DFT results

Calculations on an O atom (bonded to 2 In and 1 Ga; 3.89 Å from the defect) at interstitial H (charge -1; as a hydroxyl; nearest metals Ga at 2.4 Å, Zn at 2.6 Å, In at 2.8 Å, Ga at 3.1 Å and Zn at 3.3 Å) in amorphous InGaZnO4 with HSE06 on r2SCAN geometries (remark: such values missed their lab check; a learned potential made the glass; metals trap two of the electrons, and in HSE06 such forms are almost never as stable as charge +1; includes a lasting rearrangement of the glass; the sign means little, as η is near 1) yield a quadrupole coupling C_Q of ¹⁷O of 4.25 MHz.